Calculated properties

rev-vdW-DF2 run on bare Al(111) surface, ordered monolayer of the carboxylic acid C7H5F9O2 (R-COOH → RCOO* + ½ H2, R = 1H,1H,2H,2H-perfluorohexyl), 3.63 molecules per nm², 1 per cell (remark: not checked against measurements; a thicker slab binds a little more weakly) finished: average reaction energy per adsorbate (uncoated surface and gas as reference, negative = favourable) = -2.22 eV, energy change per unit area on reaction of the gas with the uncoated surface (negative if energy is released) = -8.1 eV/nm²
DD-PBE0 on HSE06 geometries run on 4H-SiC (space group P63mc), B on C's site next to Cl on C's site, 4H polytype, charge +1, spin 1/2, on the hexagonal site of C and the quasi-cubic site of C, about Cs symmetry, nucleus: C with 4 Si at 1.88 to 1.89 Å, 4.36 Å from the atom with the most spin, mean of 2 alike finished: isotropic ¹³C hyperfine coupling constant = 23.5 MHz, anisotropic ¹³C HFC A_aniso (A∥ = A_iso + 2A_aniso) = 1.34 MHz, net spin within the atom's Voronoi cell = 0.015 electrons
harmonic transition-state theory on RPBE//rev-vdW-DF2 run on reaction Ru(CH2CHCHCH2)(PhEt)* → Ru(cyclo[C(CHCH3)CHCHCHCHCH])(CH2CHCHCH2)* + H* on Ru(0001) precovered with 0.6 PhEt per nm², 1.59 nm² cell, PhEt: ethylbenzene (remark: a bond is so stretched that an adsorbate may be little more than its pieces; the barrier may be far too high, as the path may not begin at the reactant's lowest pose; may be too fast, as any rise to the separated fragments isn't counted) finished: base-10 logarithm of the forward reaction rate constant in s⁻¹ at 200 °C = 1.4, base-10 logarithm of the forward reaction rate constant in s⁻¹ at 300 °C = 3.3, base-10 logarithm of the forward reaction rate constant in s⁻¹ at 400 °C = 4.6
r²SCAN+rVV10 run on dimerized Ge(100)-(2×1) with one terminal Ge-H bond per dimer atom, etch step (*Ge)2(*GeH)GeH + NF2(g) → (*Ge)2(*GeH)Ge• + NHF2(g) (NF2• taking H), 1.28 nm² cell (remark: not checked against measurements) finished: E_ads = E(surface + reactant) − E(surface) − E(reactant) = -0.16 eV, reaction energy from separated reactants to separated products = -0.08 eV, reaction energy before product desorption (relative to isolated reactants) = -0.36 eV, energy required to desorb the volatile reaction product = 0.28 eV
RPBE//rev-vdW-DF2 run on Al(C₂H₅)₃ adsorbate on Al-terminated Al₃Ta(110) bearing 5.0 I atoms nm⁻², 1.4 nm² cell (remark: the same calculation in rev-vdW-DF2 missed its lab check on clean surfaces; an adsorbed state may be short-lived; it may split as it lands; it binds differently on the clean surface) finished: coverage-induced change in adsorption energy from the clean surface (positive if weaker) = 0.34 eV
LC-ωPBE-D3(BJ)/SMD//B3LYP-D4 run on Ti–N bond breaking by HF₂⁻(aq) in the Ti(OH)₃-NHTi(OH)₃ cluster model of an oxidized Ti nitride surface, 3 further explicit waters, etchant at 1 mol/L, a path on which the metal first binds the new group (remark: this method missed its lab check; includes the metal's uptake of water; the metal may hold too few waters; forms with a further bridge, which can be much lower, were left out) finished: ΔG(separated reactants → product complex) at 25 °C = -132.6 kJ/mol
HSE06 on r²SCAN geometries run on amorphous Ga-Zn-O with Ga:Zn = 1:1, O atom (bonded to 2 Ga and 1 Zn; 3.68 Å from the defect) at interstitial H (charge -1; as a hydroxyl; nearest metals Ga at 2.5 Å, Zn at 2.6 Å, Zn at 2.8 Å, Zn at 2.8 Å and Ga at 3.1 Å) (remark: such values missed their lab check; a learned potential made the glass; metals trap two of the electrons; includes a lasting rearrangement of the glass) finished: nuclear quadrupole coupling constant C_Q of ¹⁷O = 5.22 MHz
r²SCAN on r²SCAN+rVV10 geometries run on a-SiC:H (42 at.% H, Si₄₀C₄₄H₆₀), reaction Si-Si + H2S → Si-SH + H-Si of one molecule with one Si-Si bond, at one 2.47 Å bond picked as typical, with the attacked Si bonded to 3 C and 1 Si, and the leaving Si to 3 C and 1 Si at angles of 101°, 110° and 119° to the bond (remark: barely checked against measurements; the glass is a bond-switching model; probably about 0.2 eV too low, to judge by coupled cluster on molecules) finished: energy of the transition state with respect to the separated reactants (free molecule and glass) = 3.02 eV, barrier to reaction from the molecule's energetically most favourable state beside the bond = 0.58 eV
DFT-r2SCAN run on a-InGaZnO (In:Ga:Zn = 1:4:1), O atom (bonded to 2 Ga and 2 Zn; 3.01 Å from the defect) at an O vacancy holding one H (charge +1; as H on metal; the missing O was bonded to 1 In, 1 Ga and 2 Zn; nearest metals Zn at 1.9 Å, Zn at 1.9 Å, In at 2.2 Å, Ga at 2.5 Å and Ga at 3.6 Å) (remark: such values missed their lab check; a learned potential made the glass) finished: nuclear quadrupole coupling constant C_Q of ¹⁷O = -2.55 MHz, EFG asymmetry parameter η = 0.64
DFT-r2SCAN run on amorphous In-Zn-O with In:Zn = 1:1, O atom (of a hydroxyl; neighbours In at 2.16 Å (which has 6 O), In at 2.22 Å (5 O); H at 0.978 Å; 0.98 Å from the defect) at interstitial H (charge -1; as a hydroxyl; nearest metals Zn at 2.5 Å, In at 2.6 Å, In at 2.8 Å, Zn at 2.8 Å and In at 3.5 Å) (remark: such values missed their lab check; a learned potential made the glass; it may ionize in a larger cell; metals trap two of the electrons, and in HSE06 such forms are almost never as stable as charge +1; includes a lasting rearrangement of the glass) finished: nuclear quadrupole coupling constant C_Q of ¹⁷O = -5.59 MHz, EFG asymmetry parameter η = 0.85
PBE0-D3(BJ)/SMD//B3LYP-D4 run on the aqueous cleavage of the Si-O bond of Si(OH)3-OGe(OH)3 (a cluster model of SiGe's oxide) by HF2⁻ with NH4⁺, 3 further explicit waters, etchant at 1 mol/L, its parts already together, associative path (remark: this method missed its lab check) finished: overall free-energy barrier ΔG‡ (25 °C, largest climb from the reactants or any earlier minimum) = 48.1 kJ/mol, decadic logarithm of the Eyring–Polanyi rate per bond in s⁻¹ at 25 °C with the pre-formed etchant complex at 1 mol dm⁻³ = 4.4
HSE06 on r²SCAN geometries run on amorphous In-Zn-O with In:Zn = 1:5, Zn atom (neighbours O at 1.97, 1.98 and 1.99 Å; H at 1.66 Å; nearest metal Zn at 2.80 Å; 1.66 Å from the defect) at interstitial H (charge -1; as H on metal; nearest metals Zn at 1.7 Å, Zn at 1.7 Å, Zn at 2.9 Å, Zn at 3.1 Å and Zn at 3.2 Å) (remark: such values missed their lab check; a learned potential made the glass; usually not the lowest form at this charge) finished: QCC C_Q for Zn-67 = 12.7 MHz, EFG asymmetry parameter η = 0.44